First-principles data

Within MACE-MPA-0 (machine-learned potential), GeCr2VSe4S2 (space group P1) is found to have a bulk elastic modulus of 62 GPa.
The (001) surface of ZrNiSi (space group P4/nmm) (19.0 Å film) was studied in GGA-PBEsol, where its surface energy equals 1.9 J/m2.
Co3Ir3WTa (space group No. 38) was studied in r²SCAN, where its electronic DOS in a window of about ±0.4 eV centered on the Fermi energy equals 0.523 states/eV per atom, its spin polarization P close to the Fermi level equals -22.91 % and its largest atomic spin magnetic moment equals 1.306 μ_B.
Within GGA-PBEsol, Ru8Ir (space group No. 139) is found to have a heat of formation of 0.1 eV per atom.
Within HSE, ScAgTe2 (space group P-421m) is found to have a cell volume per atom of 27 A^3/atom.
Within DFT-LDA, Hf2PbBaO6 (space group No. 38) is found to have a theoretical largest gap near EF of 3.655 eV and a theoretical ε(lowest unoccupied) − ε(highest occupied) of 3.655 eV.
Within WC, Ti2TaCu6 (space group P6/mmm) is found to have an electronic DOS in a window of about ±0.4 eV centered on the Fermi energy of 0.557 states/eV per atom.
Cd3Zn2S2Se3 (space group R3m) was studied in PET-MAD-S 1.6 (machine-learned potential), where its bulk elastic modulus equals 56 GPa.
Within SCAN, the (11-20) surface of Zn2STe (space group R3m) (6.1 Å film) (remark: doubtful: it includes the strain energy of another functional's geometry) is found to have a surface energy of 0.3 J/m2.
the NaF3(11-20) surface (space group No. 166) (5.6 Å film) was studied in HLE17, where its VBM depth below vacuum equals 10.1 eV.
Within HSE, the Sb_S defect (site 3 of 3) in Pb2Mg2S3Se (space group No. 6) (1 in 12) (remark: doubtful: it includes the strain energy of another functional's geometry) is found to have a substitution energy E_sub of 3.0 eV.
Within r²SCAN, the Cr_Ge defect in GeCu2O4 (space group No. 15) (1 in 4) is found to have a lattice parameter a of 7.873 Å, a unit-cell parameter b of 7.883 Å, a unit-cell parameter c of 6.288 Å, an average distance from the impurity site to the 4 nearest atoms of 1.774 Å and an atomic volume change ΔΩ/Ω0 of -0.181 %.
The (001) surface of Sr3MgIn (space group Cmcm) (5.8 Å film) was studied in HISS (remark: doubtful: it includes the strain energy of another functional's geometry), where its surface energy equals 0.5 J/m2.
Within r²SCAN, the Ag_Ir defect in NiIrNb6 (space group No. 200) (1 in 4) is found to have an electronic DOS in a window of about ±0.4 eV centered on the Fermi energy of 0.920 states/eV per atom.
Within rev-vdW-DF2, SnCa3Ge5P6 (space group No. 8) is found to have an electronic DOS in a window of about ±0.4 eV centered on the Fermi energy of 0.107 states/eV per atom and a ΔE_mix vs. R-3m CaGe2P2 and R-3m CaSn2P2 of 5.081 meV per atom.
Within GGA-PBEsol, the Va_P (q = 0) defect in VMnMgP2O8F2 (space group No. 2) (30-atom cell) (remark: doubtful: the result may have an error that comes from the set-up or the analysis) is found to have a largest atomic spin magnetic moment of 2.733 μ_B.